rev-vdW-DF2 predicts that the cyclo[C(CF₃)CHC(CF₃)OSiO] surface species on copper (111) has a nearest surface Cu distance from adsorbate Si of 2.24 Å, a maximum F-C bond length within the adsorbate of 1.36 Å, a max. C-C bond length (adsorbate) of 1.51 Å, a maximum C-O bond length within the adsorbate of 1.34 Å and a maximum O-Si bond length within the adsorbate of 1.74 Å.